Simulation summary

delafossite CuSmO₂(01-12) was studied in DFT (r2SCAN), where its surface energy equals 0.75 J/m².
Within r2SCAN+rVV10, Sn₄In₈Cd₃OsAs₁₆(100) (I-4m2, #119) is found to have a surface energy of 0.73 J/m².
Al₃AuHf₂(11-23) (R-3m, #166) was studied in DFT (r2SCAN), where its surface energy equals 1.89 J/m².
NiSr₆Na₂(110) (Fm-3m, #225) (ISPIN = 1) was studied in DFT (r2SCAN), where its surface energy equals 0.35 J/m².
The (101) surface of BaSe2S (P-421m) was studied in DFT (r2SCAN), where its surface energy equals 0.33 J/m².
C₄H₄N₂S₂(010) (P2₁/c, #14) was studied in r2SCAN+rVV10, where its surface energy equals 0.16 J/m².
Within r2SCAN+rVV10, MgGa(HPO₄)(PO₄)·2H₂O(11-1) (P2₁, #4) is found to have a surface energy of 0.78 J/m².
Within DFT (r2SCAN), InAsO₃(11-20) (R3m, #160) is found to have a surface energy of 0.89 J/m².
Within r2SCAN+rVV10, the (100) surface of U2C2Se (C2/c) is found to have a surface energy of 1.32 J/m².
Within r2SCAN+rVV10, HfPb₂F₈(201) (C2/m, #12) is found to have a surface energy of 0.36 J/m².
Li₃BN₂(10-2) (P2₁/c, #14) was studied in DFT (r2SCAN), where its surface energy equals 0.67 J/m².
Within DFT (r2SCAN), ZrHf₄N₅(310) (I4/m, #87) is found to have a surface energy of 1.63 J/m².
Within DFT (r2SCAN), the (31-1) surface of Ni8Si2P (C2/m) (no spin) is found to have a surface energy of 2.20 J/m².
Within DFT (r2SCAN), Ga₃Ir(0001) (P6₃/mmc, #194) is found to have a surface energy of 0.70 J/m².
Al₁₅PdY₁₆O₄₈(102) (P-1, #2) was studied in DFT (PBEsol), where its surface energy equals 1.55 J/m².
Within DFT (r2SCAN), the (001) surface of B2AsP (I-42d) is found to have a surface energy of 2.02 J/m².
Sn₁₆PbCd₇Be₈P₃₂(210) (P-4, #81) was studied in DFT (r2SCAN), where its surface energy equals 0.77 J/m².
InSc₂S₄(310) (Fd-3m, #227) was studied in DFT (r2SCAN), where its surface energy equals 0.47 J/m².
NbAsO₄(010) (Pnna, #52) was studied in DFT (r2SCAN), where its surface energy equals 0.00 J/m².
ZnHg₂S₃(310) (Cmc2₁, #36) was studied in DFT (r2SCAN), where its surface energy equals 0.29 J/m².
ZrHf₇O₁₆(01-1) (P1, #1) was studied in DFT (r2SCAN) (remark: may be polar), where its surface energy equals 1.64 J/m².
Within r2SCAN+rVV10, wurtz-kesterite SnZnLi₂Se₄(010) is found to have a surface energy of 0.39 J/m².
The (121) surface of HfCd7Sb16 (I222) was studied in r2SCAN+rVV10, where its surface energy equals 0.46 J/m².
The (301) surface plane of umangite (Cu₃Se₂) was studied in DFT (r2SCAN), where its surface energy equals 0.40 J/m².